Simulation summary

K₃Ta(O₂)₄ (I-42m, No. 121) was studied in hybrid DFT (HSE06), where its calculated band gap equals 5.46 eV. Cs₂K₄Mg₂O₅ (C2/m, No. 12) was studied in hybrid DFT (HSE06), where its calculated band gap equals 3.32 eV. Within hybrid DFT (HSE06), Ba₂LaCu₃O₆ (P4/mmm, No. 123) is found to have a calculated band gap of 2.16 eV. C₁₄H₈Mn₂N₁₂W (P-1, No. 2) was studied in hybrid DFT (HSE06), where its calculated band gap equals 3.07 eV. Zr2PdPt (Pmn21) was studied in DFT (r2SCAN), where its calculated band gap equals 0.00 eV. Within DFT (r2SCAN), Pd₇Pt₂Bi₂ (Imm2, No. 44) is found to have a calculated band gap of 0.00 eV. BaHoIO₆ (P312, No. 149) was studied in DFT (r2SCAN) (remark: 4f levels left out), where its calculated band gap equals 2.99 eV. CsSbPoO₆ (Imma, No. 74) was studied in hybrid DFT (HSE06), where its calculated band gap equals 1.16 eV. ZnIn₂SnCl₆ (P1, No. 1) was studied in hybrid DFT (HSE06), where its calculated band gap equals 3.08 eV. Within hybrid DFT (HSE06), KNaPaTe₃ (P2₁/m, No. 11) is found to have a calculated band gap of 1.95 eV. Within hybrid DFT (HSE06), Na2TbScSe4 (P2/m) (remark: 4f levels left out) is found to have a calculated band gap of 2.36 eV. α-LiAlO₂ (R-3m, No. 166) was studied in hybrid DFT (HSE06), where its calculated band gap equals 8.42 eV. Within hybrid DFT (HSE06), Ba3Bi2O7 (I4/mmm) is found to have a calculated band gap of 0.00 eV. Within hybrid DFT (HSE06), SrTiNiAs2 (I-4m2) is found to have a calculated band gap of 0.48 eV. Na4LiFeF8 (Cmmm) was studied in hybrid DFT (HSE06), where its calculated band gap equals 5.11 eV. Ag₃ZnF₇ (Cm, No. 8) was studied in hybrid DFT (HSE06), where its calculated band gap equals 1.59 eV. Within hybrid DFT (HSE06), LiBiGe₂O₆ (C2/c, No. 15) is found to have a calculated band gap of 4.10 eV. Within hybrid DFT (HSE06), KNO2 (P21/c) is found to have a calculated band gap of 4.49 eV. Rb2NaCrCl6 (Fm-3m) was studied in hybrid DFT (HSE06), where its calculated band gap equals 3.87 eV. Y2Co3Ge (P63/mmc) was studied in DFT (r2SCAN), where its calculated band gap equals 0.00 eV. Within hybrid DFT (HSE06), LiAc₂TcO₆ (P2₁/c, No. 14) is found to have a calculated band gap of 1.59 eV. Within hybrid DFT (HSE06), Na₇O₂I₂Cl (I4/mmm, No. 139) is found to have a calculated band gap of 3.64 eV. Within hybrid DFT (HSE06), K2UCl4F2 (P-1) is found to have a calculated band gap of 3.59 eV. Rb₃MnCr₂Cl₉ (P-3m1, No. 164) was studied in hybrid DFT (HSE06), where its calculated band gap equals 1.45 eV. C4H10Cl2NOP (P21/c) was studied in r2SCAN+rVV10, where its calculated band gap equals 4.84 eV. Sr4GeTeBr2 (P2/m) was studied in r2SCAN+rVV10, where its calculated band gap equals 0.22 eV. Cs₇Au₅O₂ (Immm, No. 71) was studied in hybrid DFT (HSE06), where its calculated band gap equals 1.81 eV. Within r2SCAN+rVV10, C₉H₁₉O₄PSi (P2₁, No. 4) is found to have a calculated band gap of 5.08 eV. Within r2SCAN+rVV10, RbMgP (P4/nmm, No. 129) is found to have a calculated band gap of 2.12 eV. Within DFT (r2SCAN), PdInTaO6 (P42nm) is found to have a calculated band gap of 1.20 eV. C₁₂H₁₀Li₂O₆ (C2/c, No. 15) was studied in hybrid DFT (HSE06), where its calculated band gap equals 3.14 eV. Mn₃In₂Br₈ (C2/m, No. 12) was studied in r2SCAN+U+rVV10, where its calculated band gap equals 3.14 eV.